Simulation summary

Calculations on ordered Cs0.5Rb0.5O [C2221, No. 20] with HSE06 hybrid DFT yield a calculated band gap of 3.44 eV.
With DFT (PBEsol), we obtain for SrRuIrSi2 [I-4m2, No. 119] a volume of 17.6 Å³ per atom.
With r2SCAN meta-GGA, we obtain for BaCu2O4 [I41/a, No. 88] a lowest optical phonon at the zone centre (negative if imaginary) of 111.0 cm⁻¹, a mean lattice thermal conductivity at 300 K of 7.148 W/(m K), a lattice thermal conductivity across the c axis at 300 K of 7.513 W/(m K), a lattice thermal conductivity along the c axis at 300 K of 6.420 W/(m K) and a mean lattice thermal conductivity at 300 K with a single isotope of each element of 7.187 W/(m K).
Calculations on Co7Au [Fm-3m, No. 225] with DFT-LDA yield a net magnetic moment of 1.38 μB per atom.
Calculations on Ge2AsP [I41md] with DFT-LDA yield a formation energy of 0.02 eV per atom.
Calculations on V2Pd5Pt [I4/mmm] with SevenNet-0 (machine-learned potential) yield a formation energy of -0.28 eV per atom.
Calculations on CaRhAl [P-62m, No. 189] with PET-MAD-S 1.6 (machine-learned potential) yield a shear modulus (Hill average) of 43.13 GPa, a Young's modulus (Hill average) of 111.0 GPa, an elastic constant C11 of 133.4 GPa, an elastic constant C12 of 58.11 GPa, an elastic constant C13 of 63.68 GPa and an elastic constant C33 of 141.6 GPa.
Calculations on CuAgBi [P63mc] with PET-OMAD-S (machine-learned potential) (remark: doubtful: it relaxed to a cell whose proportions differ from the given one's by over 8%) yield a bulk modulus of 50 GPa.
Calculations on Sr2AlNbO6 [Fm-3m] with optB88-vdW yield a formation energy of -3.42 eV per atom.
With optB88-vdW, we obtain for NaInW2O8 (sodium indium double tungstate) [P-3m1, No. 164] (remark: doubtful) a mean electron effective mass of 1.10 electron masses.
With HSE06 hybrid DFT, we obtain for Ag3Co3SeS5 [Cm, No. 8] a calculated band gap of 1.13 eV.
Calculations on SiGeS2 [Cm] with DFT-LDA (remark: doubtful: the cell's symmetry or starting geometry may have kept it from a lower structure) yield a calculated band gap of 0.00 eV.